We ran r2SCAN+rVV10 on MgPo (F-43m) (type: NiAs) and found that its relative energy of the NiAs-type form is 16 meV per atom.
When In2Ge3Sb2 (Pc) is calculated with HSE06+D3, the volume is 28.4 Å³ per atom.
We ran r²SCAN on FeOs2Al2 (I4/mmm) and found that its energy of formation is -0.30 eV per atom.
When Fe3TeI5 (Cm) is calculated with r2SCAN+U+rVV10, the volume is 33.4 Å³ per atom.
We ran r²SCAN on LiBe4H3(BH4)6 (P-4) and found that its net moment is 0.00 μB per atom.
We ran r²SCAN on CuZn (P2_13) and found that its net moment is 0.00 μB per atom.
We ran r²SCAN on Co5Ga6 (Immm) and found that its shear modulus is 79 GPa and its Young's modulus is 202 GPa.
When CoRhAs (Pnma) is calculated with r²SCAN, the largest atomic moment is 1.63 μB, the magnetisation is 0.00 T, the size of the spin polarisation at Fermi level is 0.00 % and the lead of parallel spins over the best other order is -10 meV per magnetic atom.
We ran r²SCAN on AgCo3Ru4O12 (Im-3) and found that its density is 7.21 g/cm³, its energy above competing phases is 116 meV/atom, its cohesive energy is 4.89 eV/atom and its states at Fermi level is 0.18 per eV per atom.
We ran r2SCAN+U on MgMo4O8 (C2) and found that its calculated band gap is 1.47 eV.
We ran r²SCAN on HfNbMn3Ga (P63mc) and found that its volume is 15.5 Å³ per atom.
We ran r²SCAN on AlNb3O6 (R3m) (remark: the magnetic order is undecided) and found that its largest atomic moment is 0.09 μB, its magnetisation is 0.00 T and its size of the spin polarisation at Fermi level is 59 %.